Simulation summary

According to HSE06+D3, C3H5NS2 in P-1, triclinic (at p = 6 GPa) has a computed smallest direct gap of 3.370 eV and a hole mass (harmonic mean over directions) of 0.875 m_e. At the r2SCAN+SOC level, Y2FeC in Immm, orthorhombic ((001)-layered antiferromagnetic order) shows a net moment of 0.00 μB per atom. At the DFT (PBEsol) level, PtNi3Cu3Al in R3m, rhombohedral shows a volume of 11.7 Å³ per atom. At the r2SCAN meta-GGA level, trichromium silicide in Pm-3n, cubic (+3% (001) biaxial strain, out-of-plane dimension fixed) shows a mean distance to the nearest neighbour of 2.338 Å, a shortest distance from Cr to its first shell of neighbours of 2.236 Å and a longest distance from Cr to its first shell of neighbours of 2.808 Å. According to r2SCAN+D3(BJ), LaZnGeI in R-3m, rhombohedral (biaxially strained by +1.2% in the (0001) plane) has a computed smallest direct gap of 0.944 eV. At the HSE06 hybrid DFT level, ordered Hg0.5Zn0.5Se0.5Te0.5 in C2, monoclinic (P1 configuration, 67% heteroatomic pairs) shows a volume of 29.0 Å³ per atom. At the r2SCAN meta-GGA level, Ge4Si5C3 in Pm, monoclinic (at p = 8 GPa) shows a longest distance from C to its first shell of neighbours of 2.058 Å and a change in volume of -6.527 %. According to r2SCAN meta-GGA, Sc6TeO12 in R-3 (at 4 GPa) has a median energy of the optical transitions of 8.757 eV. At the PBEsol+DMFT level, VWS3Se in P3m1, trigonal (at p = 6 GPa) shows a largest lasting moment of a d shell in the paramagnet of 0.456 μB, a largest instantaneous moment of a d shell of 1.808 μB and a mass enhancement of the quasiparticles of 1.434. At the DFT (PBEsol) level, Y3TaO7 in Cmcm shows a hole mass (harmonic mean over directions) of 1.735 m_e. According to r2SCAN+rVV10, Sc3Pt4Zn2 in C2/m, monoclinic has a density of states within about 0.2 eV of the Fermi level of 0.401 states/eV per atom. According to PET-MAD-S 1.6+D3(BJ) (machine-learned potential), Zr2SnSSe5 in Cm, monoclinic (biaxially strained by +0.8% in the (001) plane) has an energy relative to the unstrained cell of 0.733 meV/atom and a mean in-plane stress, positive in tension of 0.611 GPa. According to HSE06 hybrid DFT, Sc3Pd2Al4 in P-6, hexagonal (in the Sc3Pd2In4 lattice) has a computed band gap of 0.00 eV. According to HSEsol, MgPt2Ni in P4/mmm (spins alternating (001) planes) has a density of states within about 0.4 eV of the Fermi level of 0.331 states/eV per atom and a largest spin moment on one atom of 1.240 μB. According to r2SCAN meta-GGA, W4GaTe4Se4 in F-43m, cubic has a density of states within about 0.4 eV of the Fermi level of 0.608 states/eV per atom. According to HSE06 hybrid DFT, Sr2WTiO6 in C2/m, monoclinic has a volume of 12.2 Å³ per atom. According to DFT-LDA, ordered CuSn0.5Si0.5P2 in Aem2, orthorhombic (remark: doubtful: it includes the strain energy of another functional's geometry) has an energy of formation of 0.01 eV per atom. At the PET-OMat-S (machine-learned potential) level, Ni2AuAgSb4 in P2/m, monoclinic (remark: without LO-TO splitting) shows a top optical phonon of 202 cm⁻¹. According to PET-OMat-S (machine-learned potential), Co2ScO6 in P-31m, trigonal has a bulk modulus of 162 GPa. At the HSE06 hybrid DFT level, Ti2Fe2RhCuAl2 in P-4m2, tetragonal (remark: doubtful: it includes the strain energy of another functional's geometry) shows an energy of formation of -0.36 eV per atom. At the r2SCAN meta-GGA level, Al2GaP2As in I4mm, tetragonal (biaxially strained by +1% in the (110) plane) shows a density of states within about 0.2 eV of the Fermi level of 0.393 states/eV per atom, an energy relative to the unstrained cell of 1.947 meV/atom and a mean in-plane stress, positive in tension of 1.865 GPa. At the DFT (PBEsol) level, RaPdCl6 in R-3m, rhombohedral shows a lowest optical phonon at the zone centre (negative if imaginary) of -44.31 cm⁻¹. According to PET-OMat-S (machine-learned potential), Co2Cu3Al4 in Pmmm, orthorhombic has an energy of formation of 0.17 eV per atom. At the r2SCAN meta-GGA level, Sr3MoO6 in C2/m, monoclinic (at p = 5 GPa) shows a volume of 14.3 Å³ per atom.